Computed values

Within HSE06, monoclinic hafnium(IV) oxide is found to have a d_NN(Hf–O) of 2.03 Å, a bond-stretching force constant k between Hf and its nearest O neighbor of 7.2 eV/Å², a distance between Hf and its 2nd closest neighboring O atom of 2.04 Å, a radial Hf–O force constant k_r (2nd closest neighbouring O atom) of 6.5 eV/Å², a Hf–O distance (3rd to 4th nearest O atoms) of 2.12 Å and a k_stretch(Hf–O) for the 3rd–4th nearest O of 4.0 eV/Å².
Hf on In's site in ZnInGaO4 (R3m) (ordered model, charge +1) was studied in HSE06, where its Hf–O distance to the 6 nearest O neighbors equals 2.10 Å and its Hf–O bond-stretching force constant (6 nearest O neighbours) equals 4.6 eV/Å².
Within PBEsol, germanium-site hafnium (Hf(Ge)) in rutile germanium(IV) oxide (charge state q = 0) is found to have a Hf–O distance to the 4 nearest O neighbors of 2.02 Å, a Hf–O bond-stretching force constant (4 nearest O neighbours) of 10.3 eV/Å², an interatomic distance r between Hf and its 5th–6th closest O atoms of 2.03 Å and a bond-stretching force constant k between Hf and its 5th through 6th closest O atoms of 9.1 eV/Å².